crystal & functional & remark & barrier to cross the sheet from its most stable binding site [eV] \\
\hline
one Ta atom on free-standing pristine monolayer 1H-WSe$_{2}$, at 6% biaxial tension & RPBE on r²SCAN+rVV10 geometries & not checked against measurements & 4.31 \\
one W atom on free-standing pristine monolayer 1T-PtSe2 & HSE06+rVV10 on r²SCAN+rVV10 geometries & not checked against measurements; at its deepest site the atom has taken the place of one Pt, which it pushed off & 0.91 \\